First-principles data

| Compound | Symmetry | System | Theory | Remark | ⁷³Ge Fermi contact hyperfine interaction [MHz] | Anisotropic ⁷³Ge hyperfine coupling constant b (A∥ = a + 2b) [MHz] |
|---|---|---|---|---|---|---|
| alpha-quartz GeO2 | P3121 | Ti on Ge's site, charge +1, spin 1/2, about C1 symmetry, nucleus: Ge with 4 O at 1.73 to 1.76 Å, 4.22 Å from the atom with the most spin | HSE06 hybrid DFT | a lower, rearranged state exists; the isotropic part lacks core polarization | 1.62 | -0.04 |
| diamond-cubic Ge | - | P–vacancy pair, at the measured lattice, charge -2, spin 1/2, about Cs symmetry, nucleus: Ge with 4 Ge at 2.45 to 2.49 Å, 4.33 Å from the atom with the most spin, mean of 2 alike | HSE06 hybrid DFT | probably depends on the cell's size; sensitive to the k-mesh; the isotropic part lacks core polarization | -9.90 | -2.19 |